{"formula": "surface reaction Ni(CO)₂(a) → Ni(CO)(a) + CO(a) on Si-terminated NiSi₂(111) with Ni preadsorbed at 15.6 atoms nm⁻²", "case": "supercell area of 1.15 nm²", "xc": "rev-vdW-DF2", "Ni-C separation at the saddle point for the dissociating bond [Å]": 3.65, "imaginary frequency of the transition state (magnitude, rigid slab) [cm^-1]": 32, "Bader charge on the adsorbate in the transition state (net) [e]": -0.41, "ΔE_ZPE‡ for the forward reaction [eV]": 0.00}